Task: estimate the PBE result for Ti₃InO₆ [R3, #146].
Answer: average DOS within approximately ±0.2 eV of the Fermi level 0.510 states/eV per atom, near-E_F spin polarization 56.19 % and largest on-site spin moment 0.733 μ_B

Q: What does r2SCAN give for Ni6GeSi2 [P-62m]?
A: The theoretical E_g is 0.0 eV.

Task: estimate the PET-OMat-S (machine-learned potential) result for NiTaN₂ [P6̄m2, #187].
Answer: minimum optical phonon frequency ω_min at the Γ point (imaginary modes negative) -163.1 cm-1

Task: estimate the optB88-vdW result for Sr₃Hf₂ZrO₉ [P4/mmm, #123] (under biaxial strain of +3% in the (001) plane) (remark: doubtful).
Answer: hole effective mass (harmonic mean over directions) 1.290 m_e

Q: What does r2SCAN give for ordered GdSe₀.₅S₀.₅ [R3̄m, #166] (remark: doubtful: it includes the strain energy of another functional's geometry)?
A: The E_form is -2.1 eV/atom.

Task: estimate the MACE-MPA-0 (machine-learned potential) result for Ge₂Si₃C₃Sn₂ [R3m, #160].
Answer: bulk modulus 105 GPa

Q: What does PET-OMat-S+D3(BJ) (machine-learned potential) give for ordered In₀.₅Ga₀.₅As [P3m1, #156] (under biaxial strain of -0.75% in the (112̄0) plane)?
A: The atomic volume is 26 Å³ per atom.

Task: estimate the r2SCAN result for Sr₂ZrTiO₆ [Fm3̄m, #225] (under biaxial strain of +1% in the (111) plane).
Answer: length of lattice vector a 8.092 Å, D_calc 5.144 g/cm³, average nearest-neighbor distance ⟨d_NN⟩ 2.149 Å, shortest bond length from O to its first coordination sphere 1.965 Å, longest O–neighbour distance in the first coordination sphere 2.082 Å and strain perpendicular to the (111) plane -0.739 %